At the QSGW level, BeTe [F-43m] shows a calculated VBM–CBM gap of 3.5 eV. In the lab, it shows a band gap of 2.8 eV (zinc blende, 300 K, indirect, optical reflection).
At the HSE06 level, Ge2 La2 Se1 [R-3m] shows a calculated VBM–CBM gap of 0.0 eV.
At the HSE06 level, Se4 Tl1 Y1 [P4/nbm] shows a calculated VBM–CBM gap of 1.1 eV.
At the r²SCAN level, Pd1 Pu1 Si3 [I4mm] shows a calculated VBM–CBM gap of 0.0 eV.